| formula | space group | case | functional | result |
|---|---|---|---|---|
| GeSi3 | No. 115 | - | PBEsol | lowest optical phonon frequency at Γ (imaginary shown as negative) 112.4 cm-1 |
| MgHgZnTe3 | No. 156 | -3% (0001) biaxial strain | PBE | strain component in the direction normal to (0001) 2.159 % |